DFT results

Task: estimate the optB88-vdW result for a zirconium atom occupying a vanadium lattice site (Zr_V) in VCo3 intermetallic (Pm-3m) (1-in-8 replacement).
Answer: density of states within about 0.4 eV of the Fermi level 1.075 states/eV per atom

Q: What does GGA-PBEsol give for the (001) surface of Mg4LaIr2 (P42/mnm) (10.0 Å film)?
A: The surface energy is 1.31 J/m².

Task: estimate the r²SCAN result for Mn2NbGe (manganese niobium germanide) (Ama2) (remark: doubtful: a missing or small moment may come from starting with too little spin, or none).
Answer: volume 13.1 Å³ per atom

Task: estimate the HSE06 result for the (100) CaTaNO2 surface (I4/mcm) (film 5.4 angstroms in thickness).
Answer: surface energy 1.11 J/m²

Task: estimate the r²SCAN result for Ni4CuRhAl8 intermetallic (Cmmm).
Answer: formation energy -0.17 eV per atom

Q: What does PET-OMat-S (machine-learned potential) give for ScFe6Ge4 (scandium iron germanide) (R-3m) (remark: not the ground state)?
A: The volume is 13.5 Å³ per atom.

Task: estimate the HSE06 result for a (11-20) slab of MgHfAs2 (magnesium hafnium arsenide) (R3m) (film 7.6 angstroms in thickness).
Answer: calculated smallest direct gap 0.582 eV

Q: What does r²SCAN give for a mercury atom occupying a gold lattice site (Hg_Au) in CsAuZnTe2 (cesium gold zinc telluride) (Cmme) (12.5% Hg doping)?
A: The net spin moment of the cell is 1 μB and the largest spin moment on one atom is 0.187 μB.

Task: estimate the MACE-MPA-0 (machine-learned potential) result for Au2SiO3 (Cc).
Answer: shear modulus (Hill average) 17.52 GPa, Young's modulus (Hill average) 48.83 GPa, highest zone-centre vibration of the computed cell 961.9 cm⁻¹, Poisson's ratio (Hill average) 0.394, longitudinal speed of sound in a polycrystal 3.391 km/s and transverse speed of sound in a polycrystal 1.421 km/s

Q: What does BLYP give for La5TlSeS3 (Cm)?
A: The density of states within about 0.4 eV of the Fermi level is 0.545 states/eV per atom.

Q: What does GGA-PBEsol give for PtAu3In2 (C2/m)?
A: The volume is 18.7 Å³ per atom.

Q: What does vdW-DF3-opt1 give for a (100) slab of NbPd7 intermetallic (I4/mmm) (film 3.9 angstroms in thickness)?
A: The work function is 5.19 eV.

Q: What does LDA give for a sheet of HfSn2S2Se4 (C2/m) (1-layer-thick film)?
A: The ionization potential is 5.97 eV.

Q: What does GGA-PBEsol give for Mn7P4 (manganese phosphide) (P-6m2)?
A: The density of states within about 0.4 eV of the Fermi level is 0.825 states/eV per atom, the spin polarisation near the Fermi level is 1.28 % and the largest spin moment on one atom is 3.456 μB.

Task: estimate the PET-OMat-S (machine-learned potential) result for a (001) slab of Co2PtNi2 intermetallic (C2/m) (film 8.1 angstroms in thickness).
Answer: surface energy 2.49 J/m²

Q: What does GGA-PBEsol give for a phosphorus atom occupying an arsenic lattice site (P_As) (site 5 of 7) in InGa6As7 (indium gallium arsenide) (Cm) (1-in-21 replacement)?
A: The substitution energy is -0.11 eV.

Task: estimate the r²SCAN+SOC result for a neutral palladium monovacancy (V_Pd) in Ba4PtPdBr2 (barium platinum palladium bromide) (P2/m) (supercell of 32 atoms).
Answer: density of states within about 0.4 eV of the Fermi level 0.556 states/eV per atom

Q: What does rVV10 give for SrN6 (strontium nitride) (Fddd)?
A: The calculated widest gap near the Fermi level is 3.671 eV and the calculated gap between filled and empty levels is 3.671 eV.

Q: What does HSE06 give for a (010) slab of Ti2AgAl3 intermetallic (Cmmm) (film 18.6 angstroms in thickness)?
A: The work function is 4.23 eV.

Q: What does MACE-MPA-0 (machine-learned potential) give for S substituting for P in In6PAs2Sb3 (P3m1) (1 in 4)?
A: The substitution energy is -0.39 eV.

Q: What does BEEF-vdW give for K2Na2Ag2SbBi (Pm)?
A: The mean electron effective mass is 0.17 electron masses.

Q: What does SevenNet-l3i5 (machine-learned potential) give for Ti3Ni (Cmcm) (remark: doubtful: it relaxed to a cell whose proportions differ from the given one's by over 8%)?
A: The volume is 15.5 Å³ per atom.

Q: What does GGA-PBEsol give for a fluorine atom occupying an oxygen lattice site (F_O) (site 1 of 3) in CdZn2O3 (cadmium zinc oxide) (Cc) (1-in-18 replacement)?
A: The calculated gap between filled and empty levels is 0.000 eV.

Task: estimate the GGA-PBEsol result for a (001) slab of LaZr2Sn intermetallic (Cmcm) (film 4.4 angstroms in thickness).
Answer: density of states within about 0.2 eV of the Fermi level 1.073 states/eV per atom

Q: What does HSE06 give for the (100) surface of MgLaAgSi2 (I-4m2) (8.5 Å film)?
A: The density of states within about 0.2 eV of the Fermi level is 0.446 states/eV per atom.

Q: What does r²SCAN give for SnGe2 (tin germanide) (Cmcm)?
A: The calculated band gap is 0.00 eV.

Q: What does LDA give for the (100) CuGe2As3 surface (Imm2) (film 7.9 angstroms in thickness) (remark: doubtful: it includes the strain energy of another functional's geometry)?
A: The surface energy is 0.81 J/m².

Q: What does vdW-DF2 give for a lead atom occupying a copper lattice site (Pb_Cu) in CuAu-ordered CuAlSe2 (P-4m2) (1-in-8 replacement) (remark: doubtful: it includes the strain energy of another functional's geometry)?
A: The substitution energy is 0.80 eV.

Q: What does HSE06 give for a (10-10) slab of Mg4NiAu2 intermetallic (R-3m) (film 3.9 angstroms in thickness)?
A: The density of states within about 0.2 eV of the Fermi level is 0.341 states/eV per atom.

Task: estimate the r²SCAN+D3(BJ) result for a carbon atom occupying a phosphorus lattice site (C_P) (site 2 of 2) in GaAl6P4As3 (Imm2) (1-in-8 replacement).
Answer: substitution energy 2.52 eV

Q: What does GGA-PBEsol give for a cobalt atom occupying an iron lattice site (Co_Fe) in L12 Fe3Pt (1-in-24 replacement)?
A: The lattice constant a is 3.671 Å, the mean distance from the doped site to its 12 nearest neighbours is 2.568 Å and the change in volume per atom is -0.175 %.

Task: estimate the HSE06 result for SrMg3C8 (strontium magnesium carbide) (Cm).
Answer: density 2.551 g/cm³, mean distance to the nearest neighbour 1.609 Å, lattice constant a 13.79 Å, lattice constant b 3.614 Å, lattice constant c 6.879 Å and β of the conventional cell 103.0 °